optB88-vdW predicts that beta-quartz SiO2 (+2% biaxial strain in the (0001) plane) has an electron effective mass m* of 0.52 m₀. In experiments on SiO2 (amorphous), the electron mass is 0.5 m_e (film, tunnelling effective mass, thermally grown thin oxide, Fowler-Nordheim tunnelling). r2SCAN+SOC predicts that hexagonal ZrReS4 (P-6m2) (+1% biaxial strain in the (0001) plane, other dimensions held) has an electronic density of states near the Fermi level (within about 0.2 eV) of 0.517 states/eV per atom. PET-OMAD-S (machine-learned potential) gives HfPt3Si4 (Pm) an arithmetic mean of the Voigt and Reuss shear moduli of 46.72 GPa, a Hill Young's modulus EH of 128.1 GPa, a Poisson's ratio νH in the Hill approximation of 0.371, a longitudinal wave velocity of the polycrystalline aggregate of 4.431 km s⁻¹, a speed of sound (shear waves, polycrystal) of 2.009 km s⁻¹ and an elastic Debye temperature θD of 269.3 K. PET-OMAD-S (machine-learned potential) predicts that monoclinic ordered In0.25Ga0.25Al0.5N (Pm) has a relative energy E_rel (reference: Pmm2 ordering) of 2.905 meV atom⁻¹.